First-principles data

r2SCAN+rVV10 shifted to the HSE06 gap predicts that In₂Te₂S (I4₁md) has an index of refraction at 589 nm for light polarized perpendicular to the c-axis of 2.99 and a refractive index along the c axis at 589 nm of 2.69.
r2SCAN+rVV10 shifted to the HSE06 gap predicts that C₁₂H₃₀N₂O₇ (R3) has an index of refraction at 589 nm for light polarized perpendicular to the c-axis of 1.59 and a refractive index along the c axis at 589 nm of 1.61.
r2SCAN shifted to the HSE06 gap gives AgScSi2O6 (C2/c) a n (λ = 589 nm, E at 27° to c) of 1.78, a refractive index at 589 nm for light polarized along b of 1.80 and a principal refractive index at 589 nm (44° from a) of 1.82.
r2SCAN+rVV10 shifted to the HSE06 gap gives MgCdTe2 (P3m1) an index of refraction at 589 nm for light polarized perpendicular to the c-axis of 3.14 and a refractive index along the c axis at 589 nm of 3.36.
r2SCAN+U+rVV10 shifted to the HSE06 gap predicts that RbK₂TiCl₆ (P1) has an index of refraction at 68° to the b-axis for a wavelength of 589 nm of 1.66, a n (λ = 589 nm, E at 26° to c) of 1.67 and a principal refractive index at 589 nm (27° from a) of 1.68.
r2SCAN+rVV10 shifted to the HSE06 gap predicts that RbInBr₂ (P4/mmm) has an index of refraction at 589 nm for light polarized perpendicular to the c-axis of 2.23 and a refractive index along the c axis at 589 nm of 2.21.
r2SCAN+U+rVV10 shifted to the HSE06 gap predicts that CsMn₂PdBr₈ (P1̄) has a n (λ = 589 nm, E at 46° to c) of 1.87, a n (λ = 589 nm, E at 44° to c) of 2.41 and an index of refraction at 9° to the b-axis for a wavelength of 589 nm of 2.52.
r2SCAN+rVV10 shifted to the HSE06 gap predicts that Sr₂CuAgSb₂ (P6̄m2) has an index of refraction at 589 nm for light polarized perpendicular to the c-axis of 4.63 and a refractive index along the c axis at 589 nm of 3.98.
r2SCAN shifted to the HSE06 gap gives LiCdF₄ (P1̄) a principal refractive index at 589 nm (11° from a) of 1.52, an index of refraction at 17° to the b-axis for a wavelength of 589 nm of 1.56 and a refractive index approximately perpendicular to (001) at a wavelength of 589 nm of 2.58.
r2SCAN+rVV10 shifted to the HSE06 gap gives Tl₃Ba₂UTe₆ (C2/m) a principal refractive index at 589 nm (12° from a) of 2.96, a refractive index at 589 nm for light polarized along b of 3.04 and a n (λ = 589 nm, E at 31° to c) of 3.14.
r2SCAN+U shifted to the HSE06 gap gives LiBiNiF6 (P42nm) an index of refraction at 589 nm for light polarized perpendicular to the c-axis of 1.64 and a refractive index along the c axis at 589 nm of 1.67.
r2SCAN shifted to the HSE06 gap predicts that CsHgAlF₆ (Imma) has an index of refraction for a-polarized light (589 nm) of 1.55, a refractive index at 589 nm for light polarized along b of 1.54 and a refractive index along the c axis at 589 nm of 1.53.
r2SCAN+U shifted to the HSE06 gap predicts that MnPO₄ (P1̄) has a principal refractive index at 589 nm (33° from a) of 1.69, a n (λ = 589 nm, E at 12° to c) of 1.92 and an index of refraction at 55° to the b-axis for a wavelength of 589 nm of 1.99.
r2SCAN shifted to the HSE06 gap predicts that Ba(O2)F (Cm) has a refractive index approximately perpendicular to (001) at a wavelength of 589 nm of 1.69, a refractive index at 589 nm for light polarized along b of 1.77 and a principal refractive index at 589 nm (3° from a) of 2.14.
r2SCAN shifted to the HSE06 gap gives BaWN₃ (P1) a n (λ = 589 nm, E at 22° to c) of 2.70, an index of refraction at 20° to the b-axis for a wavelength of 589 nm of 2.85 and a principal refractive index at 589 nm (13° from a) of 3.27.
r2SCAN+rVV10 shifted to the HSE06 gap predicts that C₁₆H₁₈N₄O₄ (P1̄) has a principal refractive index at 589 nm (51° from a) of 1.50, an index of refraction at 30° to the b-axis for a wavelength of 589 nm of 1.78 and a principal refractive index at 589 nm (40° from a) of 2.17.